Computed values

Task: estimate the PBEsol result for spinel Cr3O4 (space group Fd-3m) (P = 8 GPa).
Answer: lattice constant a 8.199 Å, density 5.302 g/cm³, mean distance to the nearest neighbour 1.943 Å and mean distance from the Cr site to its first shell of neighbours 1.955 Å

Q: What does PBEsol give for Pd4SiGe3 (space group Pm) (at 20 GPa)?
A: The density of states within about 0.2 eV of the Fermi level is 0.234 states/eV per atom.

Task: estimate the PBEsol result for Ni2InSb (space group Fm-3m) (P = 6 GPa).
Answer: lattice constant a 6.212 Å, density 9.807 g/cm³, mean distance to the nearest neighbour 2.690 Å, shortest distance from In to its first shell of neighbours 2.690 Å, longest distance from In to its first shell of neighbours 2.690 Å and change in volume -4.244 %

Task: estimate the PBE+D3(BJ) result for MoSeTe (space group R3m) (-2.4% equibiaxial strain in (0001)).
Answer: lowest optical phonon at the zone centre (negative if imaginary) 139.0 cm⁻¹

Task: estimate the PBE result for Cu3Al5 (space group Pm) (-2.4% equibiaxial strain in (001)).
Answer: density of states within about 0.2 eV of the Fermi level 0.288 states/eV per atom, energy relative to the unstrained cell 9.044 meV/atom and mean in-plane stress, positive in tension -4.079 GPa

Q: What does rev-vdW-DF2 give for Si5C7 (space group Amm2) (P = 1 GPa)?
A: The longest distance from C to its first shell of neighbours is 1.759 Å and the change in volume is -3.476 %.

Task: estimate the PBEsol result for In2AlGaO6 (space group Cm) (-3% equibiaxial strain in (100)).
Answer: energy relative to the unstrained cell 17.83 meV/atom and mean in-plane stress, positive in tension -7.725 GPa

Q: What does LDA give for AlBNAs (space group P-6m2)?
A: The mean electron mass is 0.24 electron masses.

Task: estimate the PBEsol result for Si4C3Ge (space group Amm2) ([010] axis strained by +2.4%, remaining dimensions unchanged).
Answer: density of states within about 0.2 eV of the Fermi level 0.112 states/eV per atom, energy relative to the unstrained cell 5.421 meV/atom and uniaxial stress, positive in tension 6.310 GPa

Task: estimate the PET-OMat-S (machine-learned potential) result for BaRu2Sb2S (space group P4/mmm).
Answer: energy of formation -0.3 eV per atom

Q: What does PBE give for NbWO4 (space group Cmmm)?
A: The volume is 12 Å³ per atom.

Task: estimate the PET-OMAD-S (machine-learned potential) result for InGaAlN3 (space group Cc) (-1.2% equibiaxial strain in (100)).
Answer: volume 12 Å³ per atom

Q: What does HSE06@PBE give for ordered Cd0.5Zn0.5S (space group P3m1)?
A: The calculated band gap is 2.4 eV.

Task: estimate the PBE result for monoclinic Ni3Se4 (+1.5% equibiaxial strain in (010)).
Answer: longest distance from Ni to its first shell of neighbours 2.718 Å and strain normal to the (010) plane -1.304 %

Task: estimate the PET-OMat-S (machine-learned potential) result for Ca4ZnO5 (space group I4/mmm) (under uniaxial strain of +1.6% in the [001] direction).
Answer: energy relative to the unstrained cell 1.678 meV/atom and uniaxial stress, positive in tension 2.443 GPa

Task: estimate the SevenNet-l3i5 (machine-learned potential) result for RhCuAl3 (space group P-3m1).
Answer: volume 15 Å³ per atom